First-principles data

At the r2SCAN+U with independent particles and r2SCAN+U's gap level, tetragonal MoNbO₄ in I4₁md, #109 shows an ion-clamped dielectric constant within the independent-particle approximation (IPA) of 6.73, an optical absorption coefficient α at 589 nm of 13.70 per μm and a maximum theoretical power conversion efficiency (PCE) of a solar absorber layer 30 nm thick of 14.2 %.